First-principles data

Compound  Symmetry  Case  Functional  Result
Ru4Si3Ge  R3  +2.4% uniaxial strain along [1-100], other dimensions held  GGA-PBEsol  strain energy 8.347 meV atom⁻¹; longitudinal stress in uniaxial tension (+) or compression (−) 8.377 GPa
orthorhombic Hf<sub>4</sub>Fe<sub>4</sub>Cu<sub>2</sub>Rh<sub>2</sub>AlIn<sub>3</sub>  Fmm2  +1% equibiaxial strain in (001)  CHGNet 0.3.0 (machine-learned potential)  strain energy 1.058 meV atom⁻¹; ⟨σ<sub>∥</sub>⟩ (tension positive) 1.063 GPa
rhombohedral CdSn<sub>2</sub>As<sub>2</sub>  R-3m  -  PET-MAD-S 1.6 (machine-learned potential)  C<sub>44</sub> 7.52 GPa; ν<sub>H</sub> 0.361; v<sub>L</sub> (polycrystal) 3.224 km/s; transverse elastic wave velocity in the polycrystal 1.506 km/s; Θ<sub>D</sub> (elastic) 173.1 K
C18H12N2S2  P-1  -  r2SCAN+D3(BJ)-ATM  mean atomic volume 11 A^3/atom
VAu  P4/mmm  -  r²SCAN  density of states within about 0.2 eV of the Fermi energy 1.235 states/eV per atom; average band velocity magnitude at E<sub>F</sub> 3.447 10⁵ m/s; Voigt–Reuss–Hill shear modulus 57.28 GPa; Hill Young's modulus E<sub>H</sub> 156.3 GPa; C<sub>11</sub> 255.6 GPa; C<sub>13</sub> 183.8 GPa
rhombohedral BiScCl<sub>6</sub>  R-3  -  GGA-PBEsol  hole effective mass m<sub>h</sub>* harmonically averaged over directions 1.624 m₀; Voigt–Reuss–Hill shear modulus 15.15 GPa; Hill Young's modulus E<sub>H</sub> 36.95 GPa; C<sub>11</sub> 38.29 GPa; C<sub>12</sub> 6.65 GPa
monoclinic InAlCl<sub>6</sub>  C2  +0.5% uniaxial strain parallel to [100]  PET-MAD-S 1.6+D3(BJ) (machine-learned potential)  strain energy 0.094 meV atom⁻¹; longitudinal stress in uniaxial tension (+) or compression (−) 0.250 GPa
tetragonal RhCd<sub>3</sub>Cu<sub>4</sub>  I4/mmm  -  LDA  density of states within about 0.2 eV of the Fermi energy 0.361 states/eV per atom